Computed values

crystal	space group	case	theory	remark	binding energy (positive if they attract) [eV]
cubic Mo	Im-3m	B-H interstitial pair, supercell of 108 sites, d(B–H) = 1.91 Å, 3 host neighbors in common, CN(B–Mo) = 6, CN(H–Mo) = 4	RPBE on rescaled r2SCAN geometries	not checked against measurements	-0.145
Ru	P63/mmc	Al-S pair (Al on Ru's site and S on Ru's site), 96-site supercell, 3.02 Å apart, on lattice sites 2.65 Å apart, sharing 2 host neighbours	RPBE on rescaled r2SCAN geometries	the same calculation in r2SCAN missed its lab check on indium's pairs in Cu and Ag; the interaction reaches far, so further shells and periodic images may matter	0.297
Al	Fm-3m	F-F pair (F off-centre on a vacant Al site), 108-site supercell, 2.27 Å apart, on lattice sites 3.99 Å apart, sharing 2 host neighbours, each F beside 3 Al	PBEsol on rescaled r2SCAN geometries	the same calculation in r2SCAN missed its lab check on indium's pairs in Cu and Ag; may include binding to the vacancy beside F; the interaction reaches far, so further shells and periodic images may matter	0.360